Simulation summary

gas-phase dissociative electron attachment e⁻ + Mo(NMe2) → Mo + NMe2⁻ / ωB97M-V//ωB97X-D3(BJ) (remark: not checked against measurements) / thermochemical threshold energy at 0 K: 1.71 eV
amorphous Al₂O₃ with 7.2 OH per 100 Å² of surface, reaction CH3S* + H2 → MeSH + H* at a full inhibitor layer of methanethiol (bound by MeSH + OH* → CH3S* + H2O; 4.5 per nm²), 1.11 nm² cell / rev-vdW-DF2//r²SCAN+rVV10 (remark: r2SCAN+rVV10 missed its lab check on layers' densities and losses; one patch of a glass that a learned potential made; the slab has a lower form) / activation barrier (from the adsorbed state): 1.55 eV / transition-state energy (relative to the separated reactants): 1.45 eV / reaction energy (from the separated reactants to the adsorbed products): 0.56 eV / reaction energy (from the separated reactants to the separated products): 1.18 eV / desorption energy of the gaseous product: 0.62 eV
bare NiSi (010) substrate (Pnma axes, b < a, c), Br atom (bonded to H, and to Ni of the surface) of intact adsorbed HBr, coverage 0.89 per nm² / RPBE ΔSCF on r²SCAN+rVV10 geometries (remark: its lab check passed, but had no case like this; the thin slab distorts; the surface is metastable, as it has a lower form; at best metastable, as a reacted form is lower) / core-level Br 3d5/2 binding energy (from the Fermi level, calibrated to one measured line): 70.69 eV
CHCHCH(ads) → C₂H₂(ads) + CH(ads) on Cu(111) / harmonic transition-state theory on rev-vdW-DF2 (remark: this method missed its lab check on barriers) / log10 of the forward rate constant in s⁻¹ (200 °C): -3.8 / log10 of the forward rate constant in s⁻¹ (300 °C): -0.8 / log10 of the forward rate constant in s⁻¹ (400 °C): 1.2 / log10 of the backward rate constant in s⁻¹ (300 °C, per site at unit coverages): 7.0